Calculated properties

LiLaYC3O9F [P3m1] was studied in r2SCAN (remark: doubtful: the cell and its end members may not have kept one structure), where its E_mix (ref. LiLa2C3O9F and LiY2C3O9F, both P-6m2) equals 3.990 meV/atom.